compound; symmetry; case; theory; remark; result
Tl₄O₃; P2₁/m; -; rev-vdW-DF2; -; m_h* (harmonic average over directions) 0.653 m_e
Sc₂Ge₄TaNbO₁₆; C2; -; GGA-PBEsol; doubtful; m_h* (harmonic average over directions) 2.981 m_e
Ga₆P₃SbAs₂; Pm; -; r²SCAN; -; "m_h* (harmonic average over directions) 0.176 m_e; energy relative to the composition-weighted average of Ga₂PAs and Ga₂PSb in their Pm forms 13.10 meV atom⁻¹"
BiSb₃Se₂Te₄; Cm; 2D sheet, 1 ML; PBE+D3(BJ); doubtful; m_h* (harmonic average over directions) 0.235 m_e